According to r2SCAN, Mn5Fe2Ni3 (No. 123) (remark: doubtful: it relaxed to a cell whose proportions differ from the given one's by over 8%) has a net magnetic moment μ of 2.66 μ_B/atom.

At the r2SCAN level, PdAuAgIn (100) (No. 119) (8.3 Å thick film) shows a workfunction of 4.42 eV.

At the HSE06 level, BaBi3 (111) (No. 221) (11.7 Å thick film) (remark: doubtful: it includes the strain energy of another functional's geometry) shows a specific surface energy of 0.30 J/m².

At the r2SCAN+rVV10 level, Ta8Cr (No. 139) shows a density of states N(E) averaged over approximately EF ± 0.2 eV of 1.208 states/eV per atom.